Calculated properties

## amorphous Ga-Zn oxide (Ga:Zn = 1:1), O atom (bonded to 1 Ga and 3 Zn; 3.29 Å from the defect) at interstitial H (charge +1; as a hydroxyl; nearest metals Ga at 2.4 Å, Ga at 2.5 Å, Zn at 2.8 Å, Zn at 2.8 Å and Ga at 3.0 Å)
HSE06 on r²SCAN geometries results
remark: such values missed their lab check; a learned potential made the glass
oxygen-17 quadrupolar coupling C_Q: -1.33 MHz

## clean (100) surface of TiN, one impact of a neutral 15 eV Ar atom, θin = 0°, aimed 0.1 Å from the topmost atom, here N, along a line 0.10 Å from N in the top level and 0.10 Å from Ti 2.2 Å below the top level, surface at 0 K, at peak projectile force
PBEsol on r²SCAN geometries results
remark: not checked against measurements; one trajectory, not a mean
potential energy referenced to the undisturbed surface and a distant projectile: 9.30 eV

## H3O⁺-assisted hydrolysis of SiF3–OSi(OH)3 (a cluster mimicking SiO2) at the Si–O bond in water, 2 extra explicit H2O, [etchant] = 1 M, associative alternative to the lowest pathway found
ωB97M-V/SMD//B3LYP-D4 results
remark: this method missed its lab check; probably too high, as the hydronium must stay beside the bond
maximum Gibbs energy rise from the reactants or any minimum to a later transition state at 25 °C: 73.9 kJ mol⁻¹

## clean (-111)-oriented monoclinic ZrO2 surface, surface O atom (bonded to 3 Zr, and to Zr of the adsorbate; 0.4 Å below the adsorbate-free surface's top heavy atom) beside intact adsorbed Zr(NMe2)4, coverage = 0.75/nm2
HSE06 ΔSCF on r²SCAN+rVV10 geometries results
remark: its lab check passed, but had no case like this; at best metastable, as a reacted form is lower
binding energy Eb of the oxygen 1s level with respect to the vacuum level of the surface without adsorbates (calibrated to one measured line): 534.98 eV
XPS chemical shift of O 1s from the substrate component: -0.20 eV

## gas-phase insertion SiH(N(CH3)2)3 + GeH2 → CH3N(CH3)Si(GeH3)(N(CH3)2)N(CH3)CH3
PW6B95-D3(BJ)//ωB97X-D3(BJ) results
ΔH_rxn at 298 K: -168.3 kJ mol⁻¹

## β-Si3N4(0001) with 6.0 NH2 and 6.0 NH per nm², band of the bend of CH bonded to two C and Ru (mixed with the wag of CH2 bonded to two C; the 3rd highest in wavenumber of 7 such; 2 modes per cell) at the reacting site after the step Ru(chd)(CO)3 → Ru(chd)(CO)2* + CO (chd = 1,3-cyclohexadiene), 1.5 nm² cell
rev-vdW-DF2 results
remark: not checked against measurements; the product may have lower forms
surface-normal component of the infrared intensity per cell: 0.0 km/mol

## In-Ga-Zn oxide (amorphous, 4:1:1 metal atomic ratio), In atom (with a share of the trapped electrons; neighbours O at 2.16, 2.16, 2.21, 2.23 and 2.26 Å; nearest metal Ga at 2.93 Å; 3.87 Å from the defect) at interstitial H (charge -1; as a hydroxyl; nearest metals In at 2.4 Å, Ga at 2.5 Å, In at 2.5 Å, In at 2.6 Å and Zn at 2.7 Å)
HSE06 ΔSCF on r²SCAN geometries results
remark: not checked against measurements; a learned potential made the glass; it may ionize in a larger cell; metals trap two of the electrons, and in HSE06 such forms are almost never as stable as charge +1; includes a lasting rearrangement of the glass; without the cell's charged background, about 0.2 eV higher per unit of positive charge
In 3d core-level binding energy shift relative to the In average in the defect-free film: -0.71 eV

## single Al adatom on the Mg(0001) surface
r²SCAN+rVV10 results
remark: this method missed its lab check on metal adatoms
Eb of the adatom relative to the free atom (negative = bound): -2.151 eV

## silicon vacancy (V_Si) in the vicinity of the Si(111)-Si3N4 interface, 0.7 Å into the Si from interface 1, at a site bonded to 1 N + 3 Si
r2SCAN results
remark: one site in one model; one charge is only metastable; a nearby site is lower; a lower state of another sort isn't counted; the same calculation in HSE06 missed its lab check
-1/-2 trap level above the silicon valence band edge: 1.05 eV

## polar orthorhombic (Pca21) Hf0.5Zr0.5O2 with Se on 1.56% of the anion sites, stress-free, one quasi-random Hf16Zr16O63Se cell, uniform polarization reversal through the tetragonal structure
LDA results
remark: not checked against measurements; the tetragonal structure is distorted
ferroelectric switching barrier: 72.7 meV per formula unit
energy of the polarization-reversed state with respect to the starting state, for a fixed dopant arrangement: 3.7 meV per formula unit
Ps = ΔP/2 along the c axis: 57.2 μC cm⁻²

## gaseous MgH(NH2), name: amidohydridomagnesium
binary-encounter-Bethe (BEB) theory on G0W0 levels//ωB97X-D3(BJ) results
remark: not checked against measurements
total electron-impact ionization cross section at 70 eV: 6.51 Å²
total electron-impact ionization cross section at 100 eV: 6.08 Å²
total electron-impact ionization cross section at 200 eV: 4.57 Å²
total electron-impact ionization cross section at 500 eV: 2.58 Å²
total electron-impact ionization cross section at 1000 eV: 1.54 Å²

## amorphous Ga-Zn-O with Ga:Zn = 2:1, Zn atom (bonded to 4 O; 2.21 Å from the defect) at interstitial H (charge -1; as a hydroxyl; nearest metals Zn at 2.2 Å, Zn at 2.5 Å, Ga at 2.5 Å, Ga at 2.7 Å and Ga at 2.7 Å)
LAK on r²SCAN geometries results
remark: such values missed their lab check; a learned potential made the glass; the structure isn't a minimum in HSE06; metals trap two of the electrons; includes a lasting rearrangement of the glass
electric quadrupole interaction constant C_Q(⁶⁷Zn): 25.9 MHz

## SiH3Cl(a) → SiH2Cl(a) + H(a) on Ti5Si3(0001)-Si/Ti
rev-vdW-DF2 results
remark: this method missed its lab check; the program warned about an electronic state; the saddle has no imaginary mode on a rigid slab; the barrier may be too low, as DFT didn't follow the whole path; it probably has a faster way to split
activation energy from the adsorbed reactant: 0.33 eV

## the reaction Ni(C2H5)Cl* → NiCl* + C2H5* on Al-terminated NiAl(100)
optB88-vdW//rev-vdW-DF2 results
remark: this method puts whole depositions too far uphill
reaction energy with each species adsorbed separately: -0.21 eV

## diamond(111), with one H on each top C atom, after adsorbing 1.1 HCl per nm², 0.88 nm² surface cell
r²SCAN+rVV10 results
remark: a rebuilt layer, which a real surface needn't reach
Bader charge state (average net charge) of newly added Cl attached to 1 C: -0.35 e
d(Cl-C), mean for added Cl bonded to 1 C: 1.883 Å

## clean W(110) surface, O atom (bonded to C) of intact adsorbed tricarbonyl(1,3-cyclohexadiene)ruthenium, coverage = 0.88/nm2
PBEsol ΔSCF on r²SCAN+rVV10 geometries results
remark: its lab check passed, but had no case like this; partly dissociated, with a bond stretched by over 18%; a charge-transfer final state, so the main line may lie higher
O 1s BE (vs. EF, one-point calibration to experiment): 532.55 eV

## In-Ga-Zn oxide (amorphous, 1:3:6 metal atomic ratio), O atom (neighbours Ga at 1.82 Å (which has 4 O), Zn at 1.92 Å (4 O), In at 2.15 Å (5 O); 2.73 Å from the defect) at an O vacancy with one H 2.3 Å away (charge -1; as H on metal; the missing O was bonded to 1 Ga and 3 Zn; the metals nearest to the vacant site are Ga at 1.5 Å, Zn at 1.7 Å, Zn at 1.7 Å, Zn at 2.6 Å and In at 3.4 Å)
LAK on r²SCAN geometries results
remark: such values missed their lab check; a learned potential made the glass; metals trap two of the electrons, and in HSE06 such forms are almost never as stable as charge +1
oxygen-17 quadrupolar coupling C_Q: 4.07 MHz
EFG asymmetry parameter η: 0.23

## bare bixbyite Y2O3(111), recoil ejection of O from the surface, kick along the outward normal to the O atom, which has 4 O-Y bonds to the surface and lies 1.36 Å below the highest atom, 1.94 nm² cell at 0 K, one trajectory after a recoil of 11.09 eV
r²SCAN molecular dynamics results
local magnetic moment in the atomic spheres of the O at 42.55 fs: 0.97 Bohr magnetons
local magnetic moment in the atomic spheres of the O at 52.71 fs: 1.06 Bohr magnetons
local magnetic moment in the atomic spheres of the O at 63.98 fs: 1.15 Bohr magnetons
local magnetic moment in the atomic spheres of the O at 74.17 fs: 1.20 Bohr magnetons

## ordered Hf0.5Zr0.5O2 (Pc), F-for-O substitution next to a F-for-O substitution, polar orthorhombic phase, Hf and Zr in alternate (001) planes, charge -1, spin 1/2, on the O site with 1 Hf and 2 Zr at a mean 2.11 Å and the O site with 1 Hf and 2 Zr at a mean 2.11 Å, about C1 symmetry, nucleus: Zr with 5 O at 2.17 to 2.80 Å and 2 F at 2.20 to 2.32 Å, with the most spin
PBEsol on HSE06 geometries results
remark: not checked against measurements; this charge is never the stable one
e²qQ/h (⁹¹Zr): -16.6 MHz

## Si vacancy near the interface of SiO2 on the polar faces of 4H-SiC (model 4), 6.4 Å into the 4H-SiC from interface 2, the C face, (000-1), of 4H-SiC against SiO2, at a site bonded to 4 C, Fermi level at the VBM of 4H-SiC, against Si
HSE06 results
remark: one site in one model; not checked against measurements
ΔEf, charge state -1: 9.48 eV
ΔEf, charge state -2: 11.93 eV
ΔEf, charge state -3: 14.74 eV
ΔEf, charge state -4: 18.02 eV

## a single Bi adatom at a B step (with a triangular microfacet) of Hf(0001)
r²SCAN+rVV10 results
remark: this method missed its lab check on barriers; the slab's magnetism may be an artefact
activation energy for adatom hopping on the upper terrace: 0.112 eV
activation energy for adatom hopping along the foot of the step: 0.386 eV
activation energy for hopping down over the step edge, starting at the upper edge: 0.664 eV
excess energy of the hop-down transition state over the terrace-hop transition state: 0.630 eV
energy barrier for an adatom at the upper step edge to descend by exchange with a step-edge atom: 0.204 eV
step-edge (Ehrlich–Schwoebel) barrier for interlayer exchange, descent saddle minus terrace saddle: 0.170 eV

## MoC (P-6m2), Pt on Mo's site
optB86b-vdW on r²SCAN geometries results
remark: not checked against measurements
dissolution energy of Pt with elemental bulk Pt and Mo as reference states: 2.80 eV

## V_O in a-In-Ga-O (In:Ga = 3:1), number of atoms: 180, sample index: 3
DD-PBE0 + transition-state theory with r²SCAN prefactors results
remark: a learned potential made the glass; not checked against measurements
log10 of the defect diffusion coefficient in cm²/s at 100 °C, with the Fermi level at the CBM and trapping at charge 0: -18.5

## substitutional F on the O site in amorphous In-Zn-O (In:Zn = 5:1), at an O site with original Zn–O bonds of 1.97 and 2.01 Å and In–O bonds of 2.16 and 2.18 Å
DD-PBE0 results
remark: a learned potential made the glass; not checked against measurements; one site in one model
Fermi level, counted upwards from the conduction band minimum, at which the ion takes two electrons and parts into a neutral O vacancy and a distant ion (charge +1): 1.01 eV

## single Ag adatom on the Rh(111) surface
r²SCAN+rVV10 results
remark: this method missed its lab check on barriers; the slab's magnetism may be an artefact
Ea for hopping along the fast-diffusion direction: 0.086 eV

## wurtzite aluminum nitride (P63mc), Ti-for-Al substitution, spin magnetic moments of 1 and 2 μB in charge states 0 and -1, respectively
HISS results
remark: such values missed their lab check
spectral width of the emission at T = 0 K (h⁺ capture, initial q = -1): 0.64 eV

## orthorhombic germanium selenide, Au-for-Ge substitution
r²SCAN+rVV10 results
nearest-neighbor Au-Se distance (charge state 0): 2.43 Å
Au off-site displacement, q = 0: 0.90 Å
nearest-neighbor Au-Se distance (charge state -1): 2.45 Å
Au off-site displacement, q = -1: 0.92 Å
nearest-neighbor Au-Ge distance (charge state -3): 2.45 Å
Au off-site displacement, q = -3: 0.83 Å

## B3 aluminum phosphide, Ir-for-Al substitution, chemical potentials referenced to the elemental phases
HSE06 results
remark: a hybrid suits this metal reservoir poorly; not checked against measurements
defect formation energy at mid-gap: 2.67 eV
energetically most favorable charge state, Fermi level halfway between VBM and CBM: 0.00 e
formation energy in the +2 charge state with the Fermi level at the valence band maximum: 1.35 eV
formation energy in the +1 charge state with the Fermi level at the valence band maximum: 1.69 eV
formation energy in the 0 charge state with the Fermi level at the valence band maximum: 2.67 eV
formation energy in the -1 charge state with the Fermi level at the valence band maximum: 4.24 eV

## an antiparallel bilayer of GaSe-type GaTe midway between AbbA BaaB and AbbA CbbC stacking, sites lettered from the bottom, anions in capitals
r²SCAN+rVV10 results
remark: not checked against measurements
E_rel vs. AbbA BaaB stacking: 18.23 meV per unit cell
distance from the top atomic plane of the lower layer to the bottom atomic plane of the upper layer: 3.694 Å

## 2H-molybdenum diselenide (P63/mmc), Co-for-Mo substitution
HSE06 results
remark: a charge may not be stable; this method missed its lab check
highest stable charge state: 1 e

## cleavage of the Si–O bond in Si(CH3)2(OH)-OSi(OH)3, a molecular model of low-k organosilicate glass, by the H2F3⁻ ion in water, with 3 extra explicit water molecules and 1 M etchant, via an associative route
r²SCAN-D4/SMD//B3LYP-D4 results
remark: this method missed its lab check
maximum Gibbs energy rise from the reactants or any minimum to a later transition state at 25 °C: 77.2 kJ mol⁻¹
log10 k (Eyring, per bond, k in s⁻¹, 25 °C, 1 M etchant): -0.7

## OH-terminated amorphous SiO2 (4.1 OH nm⁻²), band of the torsion of OH bonded to Si (mixed with the motion of the slab's own bonds; skeletal bend at Si bonded to four O; one mode per cell) at the reacting site before the step O-H* + (O)2Hf(C5H5)(NMe2)* → (O)3Hf(C5H5)* + HNMe2 (earlier: HfCp(NMe2)3 binds at O-H and loses NMe2 as HNMe2, then the grafted group loses NMe2 as HNMe2 to another O-H), cell area 1.5 nm²
PBEsol results
remark: such values missed their lab check in r2SCAN+rVV10; one small patch, and a learned potential made the glass; less sure, as it couples to atoms that were held
harmonic frequency ω: 817 cm^-1